Computed values

hybrid DFT (HSE06) gives aluminate sodalite Ca4Al6O12Te an electronic permittivity of 2.78, a refractive index of 1.67, a birefringence of 0.000, a reflectance below the gap of 0.063 and an electronic polarisability of 34.2 Å³ per formula unit.